Calculations on (cyclopentadienyl)tris(dimethylamido)hafnium adsorbed on a full inhibitor layer of diethyl sulfide (bound by Et2S → C2H5S* + C2H5*; 2.5 per nm²) on bare Ru(0001) (1.57 nm² cell, gas at 10 Pa) with transition-state theory on optB88-vdW//r2SCAN+rVV10 (remark: not checked against measurements; with estimated vibrations) yield a log10 of the equilibrium fractional coverage by the intact molecule at 250 °C, ignoring reactions of -5.5.

Calculations on SrNb4O6 in No. 123 (geometry optimized at the r²SCAN level) with r2SCAN + Boltzmann transport with a constant relaxation time (remark: this method missed its lab check on Hall coefficients for a constant mean free path; the mean Hall coefficient's sign depends on the scattering that is assumed; so anisotropic that a polycrystal's value can lie far from the mean; numerically unsure, as it hardly conducts in one direction) yield a weak-field ordinary Hall coefficient at 295 K with the magnetic field along the a axis of 0.995 ×10⁻¹⁰ m³/C, a normal Hall coefficient at 295 K in a weak magnetic field parallel to c (negative for n-type conduction) of -2.60 ×10⁻¹⁰ m³/C and a low-field ordinary Hall constant at 295 K, averaged over field directions (positive if hole-like) of -0.202 ×10⁻¹⁰ m³/C.

Calculations on Zr in an interstitial position (Zr_i) in CoSi2 in No. 225 with RPBE + defect scattering theory (remark: not checked against measurements) yield a Δρ_0/c in the dilute limit of 6.59 μΩ cm per at.%.

Calculations on a recoiling O atom in SiO2 (α-quartz type, 2-fold Si coordination, 180 atoms per supercell, 0 K, a single 20.6 eV knock-on event about 3° off [000-1], at 45° to the vector to a bonded atom, aimed 1.2 Å wide of the Si atom 1.1 Å downrange) with HSE06 on r2SCAN geometries (remark: not checked against measurements) yield a trajectory's peak potential energy above that of the defect-free crystal of 17.24 eV.